* gaseous Si(OMe)3(Me-amd), name: (N,N'-dimethylacetamidinato)trimethoxysilane: B2GP-PLYP-D3(BJ)//ωB97X-D3(BJ) (remark: not checked against measurements; the ion is at best metastable; a dipole-bound anion wouldn't show in this basis) adiabatic electron affinity (EA_a) -0.66 eV
* gaseous Sn(dmae)2, name: bis(2-dimethylaminoethoxo)tin: PBE0-D3(BJ)//ωB97X-D3(BJ) (remark: not checked against measurements; the ion is at best metastable) adiabatic EA with rearrangement of the anion -0.25 eV, VDE of the rearranged anion 1.29 eV
* gaseous Te(OtBu), name: (tert-butoxo)tellurium: ωB97M-V//ωB97X-D3(BJ) (remark: not checked against measurements) adiabatic electron affinity (EA_a) 1.83 eV
* gaseous YCl2(NMe3), name: dichloro(trimethylamine)yttrium: ωB97M-V//ωB97X-D3(BJ) (remark: not checked against measurements) adiabatic electron affinity (EA_a) 0.61 eV
* gaseous W(CO)5(PMe3), name: pentacarbonyl(trimethylphosphine)tungsten: PBE0-D3(BJ)//ωB97X-D3(BJ) (remark: not checked against measurements; more diffuse functions might bind the anion more) adiabatic electron affinity (EA_a) 0.32 eV, vertical detachment energy (VDE) of the anion 0.38 eV
* gaseous WO2, name: tungsten dioxide: CCSD(T)//ωB97X-D3(BJ) (remark: spin-contaminated) adiabatic electron affinity (EA_a) 2.07 eV
* gaseous SbMe(tBu), name: (tert-butyl)(methyl)antimony: ωB97M-V//ωB97X-D3(BJ) (remark: not checked against measurements) adiabatic electron affinity (EA_a) 1.01 eV
* gaseous Mo(iPrCp), name: (isopropylcyclopentadienyl)molybdenum: ωB97M-V//ωB97X-D3(BJ) adiabatic electron affinity (EA_a) 0.97 eV